isolated Co adatom on graphene, before reaction with the surface by rev-vdW-DF2 (remark: the same calculation in r2SCAN+rVV10 missed its lab check) → binding energy relative to the free atom (positive = bound) 1.15 eV
a shorted capacitor of tetragonal (P4mm) KNbO3 (001) between TiN(001) electrodes, 17 cation planes thick, ending in KO, rock-salt TiN strained to fit the film, abrupt single-domain model, polarity named as it started by TASK on r2SCAN+rVV10 geometries (remark: the same calculation in HSE06 missed its lab check; the electrode is strained by up to 6.0%; the film lost most of its polarization as it relaxed; carriers spilled into the film in r2SCAN+rVV10, so barriers and fields reflect a pinned band edge, not the interface; rough, as the potential in the film isn't linear) → Schottky barrier for electrons Φ_Bn (P away from the contact) -0.46 eV, electron Schottky barrier height with polarization pointing toward the interface -0.44 eV, hole Schottky barrier height with polarization pointing away from the interface 2.87 eV, hole Schottky barrier height with polarization pointing toward the interface 2.85 eV
a-Si3N4 with 4.3 NH2/nm² and 4.3 NH/nm², full inhibitor layer of 1,2-ethanedithiol (bound by ethanedithiol + NH2* → C2H5S2* + NH3), supercell area 1.16 nm², surface density 3.4 molecules per nm² by r2SCAN+rVV10 (remark: one patch of a glass that a learned potential made; the slab has a lower form; this layer may not form) → E_HOMO − E_vac of the slab -5.86 eV, conduction-band edge of the slab with respect to the vacuum level -2.02 eV
CH2NH2 adsorbate on Ru(0001) by rev-vdW-DF2 → shortest C–Ru bond length between adsorbate and surface 2.17 Å, shortest N–Ru bond length between adsorbate and surface 2.16 Å, longest intra-adsorbate C-H bond length 1.14 Å, C–N bond length in the adsorbate 1.48 Å, longest intra-adsorbate N-H bond length 1.03 Å
amorphous InGaZnO4 with a low mass density of 5.53 g cm⁻³, O atom (neighbours Ga at 1.80 Å (which has 3 O), Zn at 2.20 Å (5 O), In at 2.22 Å (5 O), In at 2.40 Å (6 O); 2.51 Å from the defect) at an O vacancy (charge +2; the missing O was bonded to 2 In, 1 Ga and 1 Zn; nearest metals Ga at 2.2 Å, In at 2.3 Å, In at 2.6 Å, Zn at 3.7 Å and Zn at 3.7 Å) by LAK on r2SCAN geometries (remark: such values missed their lab check; a learned potential made the glass; includes a lasting rearrangement of the glass) → nuclear quadrupole coupling constant C_Q of ¹⁷O 5.21 MHz, η (EFG) 0.24
chlorine-covered silicon (111) surface, reaction H2(g) + Cl* → H* + HCl(g) (exchange with a surface group; the two bonds swap partners) at a surface Si atom, in-plane supercell area 1.15 nm² by HSE06-D3(BJ)//r2SCAN+rVV10 with a ωB97M-V cluster correction (remark: not checked against measurements) → E_ads before reaction (negative = bound) -0.04 eV, E(separated products) − E(separated reactants) 0.73 eV, E_rxn with the gaseous product still adsorbed, relative to the separated reactants 0.55 eV, desorption energy of the gaseous product 0.17 eV
clean Ge(001)-2×1, reaction SiH2Cl2(g) → SiHCl2* + H* (dissociative adsorption; SiHCl2 goes to the Sn atom and H to the Ge atom) at neighbouring atoms of two dimers in one row (bare Ge and bare Sn), 2.56 nm² cell by r2SCAN+rVV10 (remark: this method missed its lab check on barriers) → transition-state energy relative to the adsorbed state 0.53 eV, apparent barrier referenced to separated reactants 0.15 eV, reverse barrier height E_b,rev 1.19 eV, max(E_j − E_i) over all states i and later states j of the reaction path 0.53 eV
Sn-doped tetragonal ZrO2 (P42/nmc) with 12.5% of the cation sites substituted, fully relaxed, single Zr28Sn4O64 SQS by r2SCAN+rVV10 (remark: not checked against measurements) → shortest lattice parameter of the pseudocubic cell 5.085 Å, intermediate axis length of the pseudocubic unit cell 5.090 Å, largest pseudocubic lattice parameter 5.249 Å
short-circuited Pt(111)/wurtzite Al0.67Sc0.33N(0001)/Pt(111) capacitor, 8 cation planes thick, ordered alloy with zigzag chains of the rarer cation, fcc Pt strained to fit the film, abrupt single-domain model, with 1/3 N added for each outermost cation at its top interface, polarized toward the top interface by spin-polarized r2SCAN+rVV10 on geometries relaxed without spin (remark: not checked against measurements; includes any change in the interface's reconstruction) → energy change on adding nitrogen to the stoichiometric interface from N2 at 0 K, no correction applied 0.13 eV per N added
monoclinic HfO2 (P21/c), interstitial N, net spin 1 μB at charge -2 and 0 μB at charge -3 by DFT (r2SCAN) (remark: one charge is never the lowest (negative U); the same atoms are lower as another defect; the carrier changes its orbital on the way; the host also self-traps holes; such barriers missed their lab check, and real ones can be far lower) → activation barrier for capture of a hole at charge -3, Marcus model 0.07 eV
the gas-phase dissociation RuH2Cl⁺ (rearranged) → RuHCl⁺ + H by ωB97M-V//ωB97X-D3(BJ) (remark: not checked against measurements; a ground state's spin is unsure) → ΔE_diss(0 K) 2.80 eV
N2H4* → 2 NH2* on Cp-precovered Mo(110) (2.3 Cp/nm²), slab cell with a surface area of 1.75 nm² by harmonic transition-state theory on optB88-vdW//rev-vdW-DF2 (remark: the same calculation in rev-vdW-DF2 missed its lab check on clean surfaces' barriers) → log10 of the forward rate constant in s⁻¹ at 200 °C 12.2, log10 of the forward rate constant in s⁻¹ at 300 °C 12.4, log10 of the forward rate constant in s⁻¹ at 400 °C 12.6, common logarithm of the rate constant of the back reaction in s⁻¹ per site, at 300 °C and unit coverages -13.4
a-SiO2 slab with 4.1 surface OH per nm², 1,2-ethanedithiol adsorbed, in-plane cell area 1.45 nm² by transition-state theory on ωB97M-V//r2SCAN+rVV10 (remark: not checked against measurements; one patch of a glass that a learned potential made; the slab has a lower form) → molecular desorption activation energy from the local Arrhenius slope at 250 °C 0.77 eV, log10(k_des/s⁻¹) for molecular desorption at 150 °C 7.4, log10(k_des/s⁻¹) for molecular desorption at 250 °C 9.1, log10(k_des/s⁻¹) for molecular desorption at 350 °C 10.3, log10(k_des/s⁻¹) for molecular desorption at 450 °C 11.1
silicon dangling bond back-bonded to three silicon atoms near the interface of HfO2 with Si(001), 0.7 Å into the Si from interface 2, the lower (001) face of Si against HfO2, total charge 0, reaction: Si• + H2O → Si-OH + H by r2SCAN+rVV10 (remark: one path at one site in one model; the released atom ends up bonded, not free; an end point may not be fully relaxed; not checked against measurements) → energy of the initial state with respect to the neutral dangling bond plus free H2O -1.06 eV
the reaction Cu(hfac)(cod)* + H* → Cu(cod)* + Hhfac* on Cu(111), Hhfac: hexafluoroacetylacetone (enol), cod: 1,5-cyclooctadiene, hfac: hexafluoroacetylacetonate by harmonic transition-state theory on r2SCAN+rVV10//rev-vdW-DF2 (remark: the same calculation in rev-vdW-DF2 missed its lab check on barriers; a lower minimum than the products' lies just after the saddle; DFT didn't follow the whole path) → common logarithm of the rate constant of the back reaction in s⁻¹ per site, at 300 °C and unit coverages 10.3
reaction Ir(EtCp)(cod)* → Ir(EtCp)* + cod* on Ir(111) precovered with 5.0 O per nm², 1.61 nm² cell, cod: 1,5-cyclooctadiene by harmonic transition-state theory on rev-vdW-DF2 (remark: this method missed its lab check on clean surfaces' barriers; the barrier may be too high, as the path starts above the reactants' lowest state; any barrier to entering the layer is left out; DFT didn't follow the whole path; may be too fast, as any rise to the separated fragments isn't counted) → log10 of the probability of reaction per impinging gas molecule at 300 °C, provided the layer does not block it -7.1
CaMgSi2O6 (amorphous), reaction Ca-O + H2O → Ca-OH + H-O of one molecule with one Ca-O bond, at one 2.56 Å bond picked as typical, with the attacked Ca bonded to 7 O, and the leaving O to 1 Si, 1 Mg and 2 Ca at angles of 92°, 93° and 96° to the bond by rev-vdW-DF2 on r2SCAN+rVV10 geometries (remark: the same calculation in r2SCAN+rVV10 missed its lab check on reaction energies; a learned potential made the glass; other bonds change too; the search is unsure in glasses with a metal; the molecule falls apart with no barrier) → energy of reaction from the separated gas molecule and glass, negative when energetically favored 0.42 eV
gas-phase dissociation Mo(allyl)(CO)⁺ → Mo(allyl) + CO⁺ by ωB97M-V//ωB97X-D3(BJ) (remark: not checked against measurements; a ground state's spin is unsure) → ΔE_diss(0 K) 9.38 eV
SiMe3(NHSiMe3) adsorbed on bare W(110), non-dissociative adsorption, θ = 0.88 nm⁻² by rev-vdW-DF2 (remark: at best metastable, as a reacted form is lower in r2SCAN+rVV10) → shortest bond from adsorbate H to surface W 2.17 Å
Ir in place of one Si atom 4.9 Å below the Ni/Si-terminated NiSi(111) surface, axes b < a < c by rev-vdW-DF2 → z(Ir) − z(top atoms of clean surface) -4.55 Å, Ir offset from the lattice site 0.48 Å, closest iridium–silicon contact distance 2.47 Å, closest iridium–nickel contact distance 2.47 Å, net Bader charge of Ir -0.72 e, maximum displacement of the host atoms 0.58 Å
wurtzite AlN, vacancy–B defect pair (v_N–B_Al), ground-state configuration in each charge state by DD-r2SCAN (remark: not checked against measurements) → (+/0) thermodynamic transition level above the valence band edge 5.11 eV, rate of change with pressure of E_T − E_V for the (+1/0) level -1 meV/GPa, pressure coefficient of E_C − ε(+1/0) 45 meV/GPa
monoclinic ScAl7N8 (Cm), Sc-site C, atomically ordered alloy by r2SCAN with HSE06 band edges (remark: a charge may not be stable; this method missed its lab check on levels) → zero-phonon transition energy for hole capture by the q = 0 defect 4.17 eV, reorganization energy for hole capture by the q = 0 defect 1.22 eV, mean phonon energy E_ph for capture of a hole by the 0 charge state 66 meV, lower-bound estimate of the Huang–Rhys parameter S for hole trapping in charge state 0 18.6, classical NMP hole-capture barrier (initial charge state 0) 1.78 eV, emission linewidth at 300 K for hole capture by the 0 charge state 0.72 eV
second intermediate in the aqueous cleavage of the B-O bond of B(OH)2-OSi(OH)3 (a cluster model of borosilicate glass) by HCl, 3 further explicit waters, etchant at 1 mol/L, its parts already together, associative path; at this point: adduct by ωB97M-V/SMD//B3LYP-D4 → bond order (Wiberg) of the B–O linkage to the departing fragment 0.61, IAO partial charge of the central B 0.75 e, intrinsic atomic orbital (IAO) charge of the departing oxygen -0.77 e, Wiberg bond index of the newly formed B–Cl bond 0.81
the gas-phase ion-pair formation e⁻ + ZnF(acac) → ZnF⁻ + acac⁺ (rearranged) + e⁻, acac: acetylacetonato by B2GP-PLYP-D3(BJ)//ωB97X-D3(BJ) (remark: not checked against measurements) → thermochemical threshold at 0 K 10.60 eV
tetragonal (P42/nmc) ZrO2 with Nb on 12.5% of the cation sites and N on 6.25% of the anion sites, stress-free, one quasi-random Zr28Nb4O60N4 cell by HSE06 on r2SCAN+rVV10 geometries (remark: the same calculation in r2SCAN+rVV10 missed its lab check) → ΔE relative to the polar Pca2_1 phase 22.7 meV per formula unit
hexagonal SiC (P63mc), cleavage along the (10-11) plane, 4H structure, cleavage across a 0.48 Å interplanar gap, exposing silicon on one face and carbon on the other by DFT (r2SCAN) → broken-bond density 15.6 per nm², constrained (uniaxial-strain) modulus M normal to the plane 512 GPa
amorphous In-Ga-Zn oxide (In:Ga:Zn = 4:1:1), In atom (bonded to 5 O at 2.08 to 2.21 Å), defect-free, quenched sample 2 by DFT (r2SCAN) (remark: such values missed their lab check, which had only other elements; a learned potential made the glass; the sign means little, as η is near 1) → C_Q(¹¹⁵In) 189 MHz, η (EFG) 0.97
gaseous PbH2, name: lead dihydride by binary-encounter-Bethe (BEB) theory on Hartree-Fock orbitals with an ωB97M-V threshold (remark: not checked against measurements; too low, as an outer core shell is left out) → Maxwellian-averaged ionization rate coefficient at an electron temperature of 2 eV 4.9e-16 m³/s, Maxwellian-averaged ionization rate coefficient at an electron temperature of 3 eV 3.1e-15 m³/s, Maxwellian-averaged ionization rate coefficient at an electron temperature of 5 eV 1.5e-14 m³/s, Maxwellian-averaged ionization rate coefficient at an electron temperature of 10 eV 5.9e-14 m³/s
the gas-phase reaction MoOF → MoF + O by ωB97M(2)//PBE0-D3(BJ) (remark: not checked against measurements) → reaction enthalpy Δ_rH at T = 298 K 656.9 kJ/mol
orthorhombic Li4Sr3Sb4 (Immm), relaxed using the r2SCAN functional, a the shortest axis and c the longest by PBEsol + Boltzmann transport with a constant mean free path (remark: the same calculation in r2SCAN missed its lab check; without dispersion, so weakly bound layers or chains may lie too far apart; so anisotropic that a polycrystal's value can lie far from the mean) → n_H(295 K) from the magnitude of the mean Hall coefficient 0.0956 ×10²² cm⁻³, Hall mobility per nanometre of carrier mean free path (T = 295 K) 7.43 cm² V⁻¹ s⁻¹
rupture of the silicon–carbon bond of the low-k organosilicate model compound Si(OSiH3)3-CH3 by the NH2O⁻ anion in an aqueous medium, extra explicit waters: 3, etchant: 1 M, mechanism: associative by ωB97M-V/SMD//B3LYP-D4 (remark: this method missed its lab check) → electronic energy of the entrance-channel complex relative to the separated-reactant asymptote -31.5 kJ/mol, E_el(TS1, Si-O formation) − E_el(separated reactants) -16.2 kJ/mol, electronic energy of the first intermediate (adduct) relative to the separated reactants -56.3 kJ/mol, TS2 electronic energy referenced to the free reactants (Si-O bond-forming step) -11.1 kJ/mol, electronic energy of the adduct intermediate IM2 with respect to the separated reactants -32.0 kJ/mol, TS3 electronic energy referenced to the free reactants (Si-C bond-breaking and H-transfer step) 45.2 kJ/mol
gas-phase dissociative electron attachment e⁻ + HNEt2 → CH3CH2NHCH2CH2 + H⁻, parent molecule: diethylamine by PBE0-D3(BJ)//ωB97X-D3(BJ) (remark: not checked against measurements) → thermochemical threshold at 0 K 3.57 eV